DFT results

optB86b-vdW gives trigonal ZrNbWN3 (space group P-3m1, trigonal) an enthalpy of formation of -1.1 eV/atom.

hybrid DFT (HSE06) predicts that β-cristobalite AlPO4 (space group F-43m, cubic) has an enthalpy of formation of -2.8 eV/atom. When AlPO4 (berlinite, P3121) is measured, the formation enthalpy is -1733.9 kJ/mol (single crystal, 298 K).

MACE-MPA-0 (machine-learned potential) gives In4Al2N3P3 (space group C222) an enthalpy of formation of -0.3 eV/atom.

hybrid DFT (HSE06) gives cubic SrAu4Sb (space group F-43m, cubic) an enthalpy of formation of -0.4 eV/atom.